Formula  Space group  Case  Theory  Remark  Surface energy σ [J/m^2]
YRhTe(100) surface  F-43m  -  r2SCAN+rVV10  -  1.26
half-Heusler YNiBi(100) surface  -  alternative termination, non-spin-polarized  r2SCAN+rVV10  may be polar  1.42
UN(100) surface  Fm-3m  -  DFT-PBE  -  1.75
Y2Hf2HO(102) surface  P-4m2  -  DFT-PBE  -  1.03
LiPaRh2(211) surface  Fm-3m  -  DFT-r2SCAN  -  1.18
Th2CTeSe  P3m1  (0001) surface  r2SCAN+D4  -  0.12
PtHg4(100) surface  Im-3m  -  DFT-PBE  -  0.55
Ba2La2Cu13(0001) surface  R-3m  -  DFT-r2SCAN  -  0.16
ThCu2P2(10-13) surface  P-3m1  -  r2SCAN+rVV10  -  1.02
CsTi3Bi2Sb3(0001) surface  P63/mmc  alternative termination  r2SCAN+rVV10  -  0.37
La2Sb  I4/mmm  (112) surface  r2SCAN+rVV10  -  0.90
KAu5(10-10) surface  P6/mmm  -  DFT-PBE  -  0.62
LaP2(11-2) surface  P21/c  -  r2SCAN+rVV10  -  0.92
YbPtZn(100) surface  Pnma  -  DFT-r2SCAN  -  1.20
anti-Th3P4-type Y4Sb3(100) surface  -  -  DFT-PBE  -  0.88
La2Rh3Ga  R-3m  (01-12) surface  r2SCAN+rVV10  -  1.48
BaAl2ThN4(100) surface  P21  -  r2SCAN+rVV10  -  1.05
KAcTe2(111) surface  Fm-3m  alternative termination  r2SCAN+rVV10  may be polar  0.58
Ti6N2H(11-21) surface  P-31m  -  DFT-r2SCAN  -  1.98
ScPd2Tl  Fm-3m  (111) surface  r2SCAN+rVV10  -  1.56
C15 CeOs2(311) surface  -  -  DFT-PBE  -  1.99
BaMgPd  P4/nmm  (001) surface  DFT-r2SCAN  -  0.22
ZrVAs(110) surface  I4/mmm  -  r2SCAN+rVV10  -  1.98
CaZrNi4(100) surface  F-43m  ISPIN = 1  DFT-r2SCAN  -  1.43
TiPdPt2  P4/nmm  (001) surface  DFT-r2SCAN  -  1.95
CsTi2S4  R-3m  (0001) surface  DFT-PBE  -  0.19
CaLuAg2(110) surface  Fm-3m  -  DFT-r2SCAN  -  0.86
SrIr2Al2(103) surface  P4/nmm  -  DFT-r2SCAN  -  1.42
Li2BaO2  Pnma  (410) surface  DFT-r2SCAN  -  0.59
Li4TeI2  P-3m1  (0001) surface  r2SCAN+rVV10  -  0.08
CaRu2As2(001) surface  I4/mmm  -  r2SCAN+rVV10  -  0.94
AcMgSi  P4/nmm  (103) surface  DFT-r2SCAN  -  0.88